First-principles data

formula; system; theory; remark; reaction enthalpy at 298 K [eV]
the reaction NiCl2(g) + H2(g) → Ni(s) + 2 HCl(g); -; CCSD(T) with measured sublimation enthalpies; -; -1.19
reaction Ir(hfac)(CO)2(g) + 5/2 N2H4(g) → Ir(s) + 2 CO2(g) + 5 HCN(g) + 6 HF(g); hfac: hexafluoroacetylacetonate; ωB97M-V with measured sublimation enthalpies; this method missed its lab check; -0.37
the reaction Pt(CH3)2(cod)(g) + 11 H2(g) → Pt(s) + 10 CH4(g); cod: 1,5-cyclooctadiene; ωB97M(2) with measured sublimation enthalpies; the same calculation in ωB97M-V missed its lab check; -9.32